Crystal, Symmetry, Functional, Remark, Result
BiTeF, P63mc, DFT (r2SCAN), -, energy of formation -1.20 eV per atom
KZnSH, R-3m, DFT (r2SCAN), without LO-TO splitting, top optical phonon 1686 cm⁻¹